| Compound | System | Functional | Remark | Average bulk-referenced IP of the two surfaces [eV] |
|---|---|---|---|---|
| free-standing (001) slab of monoclinic (P21/c) ZrO2 with 6 cation layers | uncovered surfaces, 2×1 periodic cell | HSE06 on r2SCAN+rVV10 geometries | this method missed its lab check; the k-mesh can miss a band edge | 9.07 |